Calculated properties

Calculations on Ca-doped polar orthorhombic ZrO₂ (Pca2₁) with Ca on 3.12% of cation sites and charge-compensating vacancies on 1.56% of O sites (stress-free, one quasi-random Zr31CaO63 cell) with r2SCAN+rVV10 yield an average AIM (Bader) charge of Ca of 1.58 e, an average AIM (Bader) charge of Zr of 2.69 e and an average AIM (Bader) charge of O of -1.35 e. With r2SCAN+rVV10, we obtain for Ca-doped polar orthorhombic HfO₂ (Pca2₁) with Ca on 6.25% of cation sites and charge-compensating vacancies on 3.12% of O sites ((111) film at +2% biaxial strain, one quasi-random Hf30Ca2O62 cell) an average AIM (Bader) charge of Ca of 1.59 e, an average AIM (Bader) charge of Hf of 2.73 e and an average AIM (Bader) charge of O of -1.37 e. Calculations on the tetragonal (P42/nmc) phase of Hf₀.₂₅Zr₀.₇₅O₂ doped with Ca on 3.12% of cation sites, with 1.56% of the O sites vacant for charge compensation (stress-free, one quasi-random Zr24Hf7CaO63 cell) with r2SCAN+rVV10 yield an average AIM (Bader) charge of Ca of 1.58 e, an average AIM (Bader) charge of Zr of 2.70 e, an average AIM (Bader) charge of Hf of 2.73 e and an average AIM (Bader) charge of O of -1.36 e. Calculations on antipolar orthorhombic (Pbca) Hf0.5Zr0.5O2 with Ca on 3.12% of the cation sites and compensating vacancies on 1.56% of the O sites (clamped to the polar phase's (111) plane at -3% biaxial strain, in its own lowest orientation, one quasi-random Zr16Hf15CaO63 cell) with r2SCAN+rVV10 yield an average AIM (Bader) charge of Ca of 1.57 e, an average AIM (Bader) charge of Hf of 2.72 e, an average AIM (Bader) charge of Zr of 2.68 e and an average AIM (Bader) charge of O of -1.35 e. With r2SCAN+rVV10, we obtain for orthorhombic antipolar HfO₂ (space group No. 61, Pbca) containing calcium on 3.12% of its cation sites and charge-balancing oxygen vacancies on 1.56% of its O sites (clamped to the polar phase's (111) plane at 0% biaxial strain, in its own lowest orientation, one quasi-random Hf31CaO63 cell) an average AIM (Bader) charge of Ca of 1.58 e, an average AIM (Bader) charge of Hf of 2.73 e and an average AIM (Bader) charge of O of -1.37 e. With r2SCAN+rVV10, we obtain for Ca-doped polar orthorhombic ZrO₂ (Pca2₁) with Ca on 6.25% of cation sites and charge-compensating vacancies on 3.12% of O sites (stress-free, one quasi-random Zr30Ca2O62 cell) (remark: the polar phase is strongly distorted) an average AIM (Bader) charge of Ca of 1.60 e, an average AIM (Bader) charge of Zr of 2.69 e and an average AIM (Bader) charge of O of -1.35 e. With r2SCAN+rVV10, we obtain for monoclinic (P21/c) ZrO2 with Ca on 3.12% of the cation sites and compensating vacancies on 1.56% of the O sites (clamped to the polar phase's (111) plane at +2% biaxial strain, in its own lowest orientation, one quasi-random Zr31CaO63 cell) an average AIM (Bader) charge of Ca of 1.57 e, an average AIM (Bader) charge of Zr of 2.68 e and an average AIM (Bader) charge of O of -1.34 e. Calculations on polar orthorhombic (Pca2_1) ZrO₂, Ca on 3.12% of cation sites, compensating O vacancies on 1.56% of O sites, uncompensated O vacancies on 1.56% of O sites (stress-free, one quasi-random Zr31CaO62 cell) with r2SCAN+rVV10 yield an average AIM (Bader) charge of Ca of 1.58 e, an average AIM (Bader) charge of Zr of 2.65 e and an average AIM (Bader) charge of O of -1.35 e. With r2SCAN+rVV10, we obtain for Ca-doped monoclinic Hf₀.₅Zr₀.₅O₂ (P21/c) with Ca on 6.25% of cation sites and charge-compensating vacancies on 3.12% of O sites (clamped to the polar phase's (111) plane at 0% biaxial strain, in its own lowest orientation, one quasi-random Hf15Zr15Ca2O62 cell) (remark: the monoclinic phase is strongly distorted) an average AIM (Bader) charge of Ca of 1.59 e, an average AIM (Bader) charge of Hf of 2.72 e, an average AIM (Bader) charge of Zr of 2.68 e and an average AIM (Bader) charge of O of -1.36 e. Calculations on Ca-doped m-Hf₀.₅Zr₀.₅O₂ (space group P21/c), 3.12 cat.% Ca, with 1.56% compensating and 3.12% uncompensated vacancies on the O sites (stress-free, one quasi-random Zr16Hf15CaO61 cell) with r2SCAN+rVV10 yield an average AIM (Bader) charge of Ca of 1.57 e, an average AIM (Bader) charge of Hf of 2.68 e, an average AIM (Bader) charge of Zr of 2.56 e and an average AIM (Bader) charge of O of -1.36 e.